Simulation summary

an isolated Be⁰–W⁰ atom pair (lowest-lying state found, measured from the free-atom dissociation limit) was studied in scalar-relativistic LDA (remark: not checked against measurements; lacks spin-orbit coupling, which matters here), where its interaction energy at a separation of 0.7 Å equals 155.3 eV, its interaction energy at a separation of 0.8 Å equals 92.97 eV, its interaction energy at a separation of 0.9 Å equals 55.88 eV, its interaction energy at a separation of 1 Å equals 33.84 eV, its interaction energy at a separation of 1.1 Å equals 20.87 eV and its interaction energy at a separation of 1.2 Å equals 13.29 eV.

an isolated V⁰–Sr⁰ atom pair (lowest-lying state found, measured from the free-atom dissociation limit) was studied in scalar-relativistic MP2 (remark: not checked against measurements), where its interaction energy at a separation of 0.35 Å equals 4147.2 eV, its interaction energy at a separation of 0.4 Å equals 2839.8 eV, its interaction energy at a separation of 0.45 Å equals 2017.2 eV, its interaction energy at a separation of 0.5 Å equals 1483.2 eV, its interaction energy at a separation of 0.6 Å equals 854.4 eV and its interaction energy at a separation of 0.7 Å equals 514.4 eV.